PBEsol run on hexagonal gadolinium oxide (space group P-3m1), +2% biaxial strain in the (0001) plane, other dimensions held finished: direction-averaged hole mass mh (harmonic mean) = 0.991 m₀, maximum spin magnetic moment on a single atom = 6.781 μ_B, E_strain = 12.08 meV per atom, avg. in-plane stress (+ = tension) = 7.060 GPa
HSE06 run on PbZnSe2 (space group P-6m2) (remark: doubtful: the step to a band edge, which was taken from another method's bands, may not hold here) finished: calculated smallest valence-to-conduction band gap at the same k-point = 0.629 eV
PBE run on IrCuAl2 (space group P4/mmm) (remark: without LO-TO splitting) finished: highest phonon wavenumber at q = 0 (without LO–TO splitting) = 379 cm^-1
PBEsol run on Sr2ZrRuO6 (space group I4/m), at 1.5 GPa finished: relative volume change = -0.850 %